Calculated properties

compound  symmetry  case  method  net spin moment of the cell [μB]  largest spin moment on one atom [μB]
tetragonal KNa2AsO4  I-42m  Sn substituting for As (Sn_As), 1/4 substitution  DFT (PBE)  1  0.164